Computed values

formula	space group	case	theory	remark	result
the reaction SiBr2CH3* → SiBrCH3* + Br* on Si-terminated tetragonal MoSi2(112)	-	-	rev-vdW-DF2	this method missed its lab check	activation barrier relative to the adsorbed reactant 0.49 eV
CoSi2	No. 225	Cu interstitial defect	RPBE	not checked against measurements	formation energy relative to the most stable Cu site in the extreme Co-rich limit, where a native defect has zero formation energy 0.29 eV; formation energy relative to the most stable Cu site in the extreme Si-rich limit, where a native defect has zero formation energy 1.20 eV; formation energy above that of the most favorable Cu site, for chemical potentials at the middle of their allowed range 0.75 eV
clean (111) surface of copper	-	reaction MoCl5 → MoCl5* (between the inhibitors) at a full inhibitor layer of acetic acid (bound by AcOH → C2H3O2* + ½ H2; 6.7 per nm²), less one molecule per cell,, cell footprint 1.48 nm²	optB88-vdW//r2SCAN+rVV10	not checked against measurements; the adsorbed precursor is ionized, so this holds only at about one per cell; the inhibitors move aside, over an unknown barrier; the top may be a constrained point on the way into the layer	transition-state energy relative to the adsorbed state 0.59 eV
an isolated pair of neutral Ir and Pb atoms	-	lowest electronic state found, head-on collision, by centre-of-mass energy	scalar-relativistic LDA	not checked against measurements	closest-approach distance at 300 eV 1.045 Å; closest-approach distance at 1000 eV 0.795 Å; closest-approach distance at 3000 eV 0.598 Å
gaseous WI3⁺	-	triplet, cation of: tungsten triiodide	ωB97X-D3(BJ)	a ground state's spin is unsure	zero-point vibrational energy 0.054 eV
gaseous Rh(CO)⁻	-	singlet, anion of: carbonylrhodium	r2SCAN-D4//ωB97X-D3(BJ)	-	ΔE(singlet → triplet) excluding zero-point energy 0.70 eV
breakdown of CH2CCCH already adsorbed on rhodium (211) into CH2CC* and CH*	-	-	r2SCAN+rVV10//rev-vdW-DF2	not checked against measurements; the slab's lower magnetic state isn't used	ΔE of reaction with adsorbates at infinite separation -0.68 eV
gaseous SiH2ClI⁺	-	doublet, cation of: chloroiodosilane	ωB97X-D3(BJ)	-	Si(center)–H(ligand) distance 1.464 Å; Si-Cl internuclear distance 2.015 Å; Si-I internuclear distance 2.537 Å; θ(Cl–Si–H) 115 °; θ(Cl–Si–I) 91 °; H–Si–H valence angle 119 °